crystal, space group, functional, computed smallest direct gap [eV]
Ba2NH, P-3m1, HSE06, 2.411